Calculated properties

LDA run on CuYP₂Se₆ monolayer, CuInP₂S₆ structure type, in a form that is antipolar, with alternate rows of cells reversed, on the polar form's lattice (remark: not checked against measurements) finished: energy difference from the polar phase = -118.70 meV per 10-atom cell
r2SCAN run on a CuInP2S6-type monolayer of CuSbP2S6, in a form with no polar shift, on the polar form's lattice (remark: not checked against measurements) finished: energy difference from the polar phase = 308.20 meV per 10-atom cell
r2SCAN run on CuYP₂S₆ monolayer, CuInP₂S₆ structure type, in a form with no polar shift, on the polar form's lattice (remark: not checked against measurements) finished: energy difference from the polar phase = 228.29 meV per 10-atom cell